{"compound": "monoclinic Ba4Cl5F3", "space_group": "Pm", "method": "PBEsol", "remark": "doubtful: the cell and its end members may not have kept one structure", "ΔH_mix relative to BaF2 (Pnma) and BaCl2 (Pnma) [meV per atom]": 19.23}